DFT results

With rev-vdW-DF2, we obtain for Mo(110) with adsorbed OSiO a shortest adsorbate-to-substrate O–Mo bond distance of 2.12 angstrom, a shortest adsorbate-to-substrate Si–Mo bond distance of 2.77 angstrom and a maximum O–Si bond distance in the adsorbate of 1.79 angstrom.